Calculated properties

| Formula | Symmetry | Case | Theory | Remark | Surface formation energy [J/m^2] |
|---|---|---|---|---|---|
| RbKNaSb | P-3m1 | (10-10) surface, 9.7 Å thick | MS1 | doubtful: it includes the strain energy of another functional's geometry | 0.40 |
| V2Pt3Pd | Cmmm | (010) surface, 11.4 Å film | HSE | doubtful: it includes the strain energy of another functional's geometry | 1.41 |
| MgIn2Se4 | I-42m | (101) surface, 5.2 Å film | r2SCAN+SOC | doubtful: it includes the strain energy of another functional's geometry | 0.36 |
| Rh6CoPt2 | C2/m | (100) surface, 5.4 Å thick | MACE-MPA-0 (machine-learned potential) | - | 2.34 |
| V8Cr | I4/mmm | (100) surface, 8.8 Å thick | HSE | doubtful: it includes the strain energy of another functional's geometry | 2.49 |
| NaLiZnSe2 | C2/m | (010) surface, 8.1 Å thick | optB88-vdW | doubtful: it includes the strain energy of another functional's geometry | 0.57 |
| FeBi2 | I4/mcm | (101) surface, 8.7 Å thick | PET-OMat-S (machine-learned potential) | - | 0.33 |
| Nb2CN | Imm2 | (100) surface, 6.0 Å thick | r²SCAN | - | 2.85 |
| Mg4PtCu | I422 | (100) surface, 6.4 Å thick | GGA-PBEsol | - | 1.20 |
| NiAu6Cu5 | Immm | (001) surface, 11.9 Å thick | r²SCAN | - | 1.29 |
| SrCuGe | P213 | (001) surface, 12.9 Å thick | PET-MAD-S 1.6 (machine-learned potential) | - | 0.87 |
| MnFe | P-6m2 | (11-20) surface, 8.5 Å film | N12 | doubtful: it includes the strain energy of another functional's geometry | 3.34 |
| Au5In2 | C2/c | (001) surface, 3.8 Å film | HSE | doubtful: it includes the strain energy of another functional's geometry | 0.71 |
| Mg2PtPd3 | Cmmm | (010) surface, 12.1 Å thick | HSEsol | doubtful: it includes the strain energy of another functional's geometry | 1.48 |
| Ta3Mo2Fe | P4/mmm | (101) surface, 9.0 Å film | LDA | doubtful: it includes the strain energy of another functional's geometry | 3.56 |
| CaMg2S3 | Immm | (010) surface, 13.5 Å thick | HSE | - | 0.38 |
| CaZrIr2 | P4/mmm | (110) surface, 9.1 Å thick | HSE03 | doubtful: it includes the strain energy of another functional's geometry | 1.69 |
| TiGa | I41/amd | (001) surface, 19.2 Å film | HSE | doubtful: it includes the strain energy of another functional's geometry | 1.48 |
| Ta2CN | P3m1 | (11-20) surface, 8.1 Å thick | r²SCAN | - | 1.58 |
| WRuCu2Al6 | Amm2 | (010) surface, 4.3 Å thick | r2SCAN+SOC | doubtful: it includes the strain energy of another functional's geometry | 1.46 |
| MgPt5Ag2 | I4/mmm | (100) surface, 7.9 Å thick | HSE | doubtful: it includes the strain energy of another functional's geometry | 1.59 |
| Hf4Ru3Ir | I4/mmm | (100) surface, 11.4 Å thick | HISS | doubtful: it includes the strain energy of another functional's geometry | 2.32 |
| Ta2W | P-3m1 | (0001) surface, 8.5 Å thick | HISS | doubtful: it includes the strain energy of another functional's geometry | 3.33 |
| ZrAuGa | P-6m2 | (11-20) surface, 4.3 Å film | optB88-vdW | doubtful: it includes the strain energy of another functional's geometry | 1.55 |